Computed values

## Mg3WN4 [Pmn21], wavelength: 589
HSE06 with independent particles, at 589 nm results
sub-direct-gap refractive index at 589 nm calculated with the HSE06 hybrid functional: 2.23
birefringence Δn at 589 nm from the HSE06 band structure (for a photon energy below the direct gap): 0.032

## P₄O₉(10-14) slab [R-3c, no. 167]
r2SCAN+rVV10 results
E_surf: 0.20 J/m2

## La2GdO3 [P-3m1], (10-13) surface
r²SCAN results
E_surf: 1.01 J/m2

## PdCuS₂ [C2/m, no. 12], neutral copper monovacancy
r²SCAN results
ΔM_tot per vacancy: 0.00 Bohr magnetons

## GaIrHf [P-62m, no. 189]
r²SCAN results
cell volume per atom: 16.6 Å3/atom

## Y2Ni2Al [Immm], (013) surface
RPBE results
ΔE_CO* (RPBE): -2.52 eV

## Ag₂KTe₂(013) slab [P2₁/m, no. 11]
r2SCAN+rVV10 results
workfunction: 4.59 eV

## Nb₂SiTe₄ [P-1, no. 2]
HSE06 results
calculated E_g^dir: 0.64 eV